First-principles data

Formula; System; Theory; Remark; C_Q(⁶⁷Zn) [MHz]
amorphous InGaZnO4; "Zn atom (bonded to 4 O; 3.08 Å from the defect) at interstitial H (charge +1; as a hydroxyl; nearest metals Ga at 2.3 Å, In at 2.6 Å, Ga at 2.6 Å, Zn at 2.7 Å and Ga at 2.9 Å)"; LAK on r2SCAN geometries; "such values missed their lab check; a learned potential made the glass"; 20.5